Calculated properties

Compound; Space group; Case; Theory; Remark; Result
the reaction MoF5* → MoF4* + F* on Mo(110) precovered with 10.7 F per nm²; -; 1.12 nm² cell; optB88-vdW//rev-vdW-DF2; "the same calculation in rev-vdW-DF2 missed its lab check on clean surfaces' barriers; the layer has a lower arrangement that the search missed; the layer rearranges into a higher form than its reference, and a lower one may exist"; "energy of the transition state relative to the gas-phase reactant -2.42 eV; energy of the transition state less that on the clean surface, both relative to the gas 1.58 eV"
5-atom Pd nucleus on an Ag(111) substrate; -; lowest form found, unreacted with the surface; RPBE; "the same calculation in r2SCAN+rVV10 missed its lab check; rests on an intact structure that is metastable against reacting with the surface; this method wrongly makes the bulk metal magnetic"; energy per atom relative to the bulk metal 0.62 eV
O dangling bond with one Ge backbond close to the interface of GeO2 on Ge(111); -; 5.3 Å into the amorphous GeO2 from interface 2, Fermi level at the VBM of Ge, against H2 molecules; HSE06; "one site in one model; not checked against measurements"; "formation energy from the H-passivated site (charge 0) 3.14 eV; formation energy from the H-passivated site (charge -1) 2.54 eV"
interstitial Si near the interface of Si4O5N2 on Si(001); -; 0.3 Å into the amorphous Si4O5N2 from interface 1, bonded to 1 N + 3 Si at charge +2, bonded to 1 O + 2 Si at charge -2; HISS; "one site in one model; one charge is only metastable; includes a wider rearrangement of the stack; the defect moves or rebonds away from this site; a charge may be bound only by the small cell; the same calculation in HSE06 missed its lab check"; transition level above valence band of Si (-1/-2) 1.93 eV
bare α-Al2O3(0001); -; "surface Al atom (bonded to 3 O, and to O of the adsorbate; 0.3 Å above the adsorbate-free surface's top heavy atom) beside intact adsorbed WOCl4, coverage 0.73 per nm²"; r²SCAN on r²SCAN+rVV10 geometries; "partly dissociated, with a bond stretched by over 18%; at best metastable, as a reacted form is lower; a bond of the surface opens"; "Bader charge of Al (ground state) 2.48 e; Bader charge of Al (with the core hole, counting its charge) 2.97 e"
PtAl2; Fm-3m; P trapped at a vacancy of Pt; r²SCAN+rVV10 on rescaled r²SCAN geometries; "not checked against measurements; the lowest interstitial has a host atom off its site, which may take a high barrier to reach; in the undisturbed crystal it would dissolve less, bind to vacancies much more strongly and perhaps move faster"; "log10 of the vacancies per host atom needed to trap half of the P (100 °C) -35.7; log10 of the vacancies per host atom needed to trap half of the P (400 °C) -19.6; log10 of the vacancies per host atom needed to trap half of the P (800 °C) -12.2"
intact Al-O bond near the interface of a-Al2O3 on SnO(001); -; 1.5 Å into the amorphous Al2O3 from interface 1, total charge 0, reaction: Al-O + H2 → Al-H + H-O; r²SCAN+rVV10; "one path at one site in one model; not checked against measurements"; "forward barrier 0.42 eV; reverse barrier 0.54 eV; reaction energy (final less initial state) -0.11 eV"
β-Si3N4(0001) termination carrying 6.0 OH + 6.0 NH per nm²; -; "C atom (in C12H33N4Zr; bonded to 2 H, N and C; C-N 1.49 Å, C-C 1.51 Å) of reacted Zr(NEtMe)4 (turned into C12H33N4Zr (with H from the slab, on O)), coverage 0.67 per nm²"; PBEsol ΔSCF on r²SCAN+rVV10 geometries; "not checked against measurements; the surface is metastable, as it has a lower form; other products may be lower"; core-level C 1s binding-energy shift (relative to C bonded to 2 H, N and C in gaseous Zr(NEtMe)4) 0.67 eV
diamond-cubic Ge; Fd-3m; N on Ge's site next to a vacancy of Ge, at the measured lattice, charge 0, spin 1/2, about Cs symmetry, nucleus: N with 3 Ge at 1.94 to 1.95 Å, part of the defect, 4.35 Å from the atom with the most spin; PBEsol on HSE06 geometries; "probably depends on the cell's size; sensitive to the k-mesh"; "isotropic ¹⁴N hyperfine coupling a 0.88 MHz; axial ¹⁴N hyperfine coupling b (A∥ = a + 2b) 0.15 MHz; quadrupole coupling eQVzz/h of ¹⁴N -3.94 MHz; net spin on the atom (in its Voronoi cell) 0.004 electrons"
hydroxylated (-111) surface of monoclinic HfO2 (2.3 terminal OH/nm², 2.3 bridging OH/nm², 2.3 H2O/nm²); -; C atom (bonded to H, O and 2 C) of intact adsorbed iPrOH, coverage 0.76 per nm²; r²SCAN on r²SCAN+rVV10 geometries; -; "Bader charge of C (ground state) 0.46 e; Bader charge of C (with the core hole, counting its charge) -0.60 e; adsorbate's gain of Bader electrons with the core hole (which overstates the charge transfer) 0.13"
hexagonal La2O3; P-3m1; Cu on La's site, charge -1, spin 1/2, about Cs symmetry, nucleus: Cu with 4 O at 1.93 to 2.12 Å and 2 La at 3.20 Å, part of the defect and with the most spin; HSE06; "transition-metal guests' couplings missed their lab check; much of the isotropic part may be the PAW potential's error; the orbital term is left out, and may be large"; "principal ⁶³Cu hyperfine value (smallest in size) 3.36 MHz; principal ⁶³Cu hyperfine value (middle in size) -66.8 MHz; principal ⁶³Cu hyperfine value (largest in size) -823 MHz; core-polarization part of the isotropic ⁶³Cu hyperfine coupling -210 MHz"
NH3* + F* → NH2* + HF* on Ir(211) (12.8 F/nm² precoverage); -; 1.09 nm² cell; rev-vdW-DF2; -; "N-H distance in the transition state (breaking bond) 2.07 Å; H-F distance in the transition state (forming bond) 0.97 Å; magnitude of the transition state's imaginary frequency (rigid slab) 499 cm-1; net Bader charge on the adsorbate in the transition state 0.04 e; zero-point correction to the forward barrier -0.15 eV"
rhombohedral GeTe (germanium monotelluride); #160; polar rhombohedral structure, in biaxial tension in (10-10), equal strains in the plane, free along its normal; r2SCAN; past the first instability in r2SCAN; "distance between the Ge-Te neighbours that the load stretches most (at 6% biaxial strain) 3.528 Å; distance between the Ge-Te neighbours that the load stretches most (at 8% biaxial strain) 3.597 Å; distance between the Ge-Te neighbours that the load stretches most (at 10% biaxial strain) 3.666 Å; distance between the Ge-Te neighbours that the load stretches most (at 12% biaxial strain) 3.735 Å; distance between the Ge-Te neighbours that the load stretches most (at 14% biaxial strain) 3.805 Å; distance between the Ge-Te neighbours that the load stretches most (at 16% biaxial strain) 3.878 Å"
rutile TiO2; P42/mnm; Fe on Ti's site, with the pure elements as reservoirs; HSE06; "a hybrid suits this metal reservoir poorly; not checked against measurements"; "formation energy with Fermi level in mid gap 5.18 eV; most stable charge with Fermi level in mid gap -1 e; formation energy with Fermi level at valence band top (charge +3) 4.58 eV; formation energy with Fermi level at valence band top (charge 0) 6.24 eV; formation energy with Fermi level at valence band top (charge -1) 6.89 eV; formation energy with Fermi level at valence band top (charge -2) 9.49 eV"
the aqueous oxidation of the Si-Si bond of SiF-Si at a corner of a ten-atom cage cut from silicon and capped with H, as on a (111) face (a cluster model of silicon) by H2O2 with NH3; -; 3 further explicit waters, etchant at 1 mol/L, its parts already together, multistep oxidation; LC-ωPBE-D3(BJ)/SMD//B3LYP-D4; this method missed its lab check; "Gibbs energy barrier at 25 °C (largest rise from the reactants or any minimum reached first) 55.4 kJ/mol; log10 of the Eyring rate per bond in s⁻¹ (25 °C, 1 mol/L of preassociated etchant) 3.1"
CO2* scission to CO* + O* on Si-terminated Mo3Si (110) precovered by 3.0 CO nm⁻²; -; 1.35 nm² cell; harmonic transition-state theory on rev-vdW-DF2; this method missed its lab check on clean surfaces' barriers; "log10 of the forward rate constant in s⁻¹ (200 °C) 8.9; log10 of the forward rate constant in s⁻¹ (300 °C) 9.8; log10 of the forward rate constant in s⁻¹ (400 °C) 10.5; log10 of the backward rate constant in s⁻¹ (300 °C, per site at unit coverages) -0.9"